Computed values

crystal	space group	system	experimental value	functional	remark	result
wurtzite BeO	P63mc	-	band gap 10.6 eV	HSE06@PBE	-	theoretical band gap 9.51 eV
TaNb2VO8	C222, No. 21	-	-	SevenNet-0 (machine-learned potential)	doubtful: it relaxed to a cell whose proportions differ from the given one's by over 8%	bulk modulus 131 GPa
rock salt RbCl	-	-	band gap 8.2 eV (NaCl type)	LDA	-	theoretical band gap 4.56 eV
Ge2SeTe	P21/m, No. 11	two-dimensional structure, 1L	-	HSE06@PBE	-	theoretical smallest direct gap 0.966 eV
In4AsP3	P-43m	Sn substituting for P, 1 in 12	-	GGA-PBE	-	theoretical gap between filled and empty levels 0.000 eV
w-BN	-	(10-10) surface plane, 4.4 Å slab	-	non-SCC DFTB+LJ (tight binding)	-	surface energy -1.21 J/m2
Ag10NiPdSn4	Fmm2	-	-	PET-OMat-S (machine-learned potential)	-	volume 18.6 Å³/atom
MnFeNi2	Pmmm	-	-	GGA-PBE	-	lattice constant a 2.626 Å; lattice constant b 3.431 Å; lattice constant c 5.256 Å; density 8.001 g/cm³; mean distance to the nearest neighbour 2.522 Å; shortest distance between two atoms 2.516 Å
Hf2TiS6	C2/m, No. 12	two-dimensional structure, 2-layer	-	r2SCAN+D3(BJ)	-	cleavage energy 0.37 J/m2
AlInO3	P63/mmc, No. 194	substitutional Ti on the Al site (Ti_Al), 1 in every 8 substituted	-	GGA-PBEsol	doubtful	net spin moment of the cell 0.438 μB; largest spin moment on one atom 0.266 μB
In2AlP3	Cc	(010) surface, 12.2 Å film	-	HSE06@PBE	-	electron affinity 3.93 eV
MoGeSi	I4mm	(110) surface, 9.2 Å film	-	GGA-PBEsol	-	density of states within about 0.2 eV of the Fermi level 0.548 states/eV per atom